the reaction CH3C(CH)CHC(CH3)CH2O* → CH3C(C)CHC(CH3)CH2O* + H* on Ru(0001) was studied in optB88-vdW//rev-vdW-DF2 (remark: not checked against measurements), where its reaction energy at infinite separation of the adsorbed species equals -0.36 eV. MoCl5* + SiH3* → MoCl4* + SiH3Cl* on Mo(110) was studied in RPBE//rev-vdW-DF2 (remark: this method puts whole depositions too far uphill), where its reaction energy at infinite separation of the adsorbed species equals -0.60 eV. the transfer of one Cl atom from adsorbed Al(Me-amd)Cl2 to the Al/Ir-terminated IrAl(110) surface to give adsorbed Al(Me-amd)Cl (Me-amd: N,N'-dimethylacetamidinate) was studied in rev-vdW-DF2 (remark: this method puts whole depositions too far uphill), where its reaction energy at infinite separation of the adsorbed species equals 0.09 eV. Within optB88-vdW//r²SCAN+rVV10, the reaction MoF6 → MoF5* + F* at a full inhibitor layer of acetic acid (bound by AcOH + OH* → C2H3O2* + H2O; 3.4 per nm²) on a-SiO2 (4.1 OH/nm²) (1.45 nm² surface unit cell) (remark: not checked against measurements; one patch of a glass that a learned potential made; the slab has a lower form) is found to have a final-state energy with products adsorbed, relative to reactants at infinite separation of -0.17 eV.